cubic SnAuHf6 (Pm-3)
functional: DFT-r2SCAN
bulk modulus: 125 GPa